Task: estimate the HSE06+D3(BJ) result for 1T-SiTe2 (+1.5% uniaxial strain along [11-20]) (remark: doubtful: the k-mesh, or the interpolation on it, may be too coarse).
Answer: density of states within about 0.2 eV of the Fermi level 0.317 states/eV per atom and mean Fermi velocity 5.324 10⁵ m/s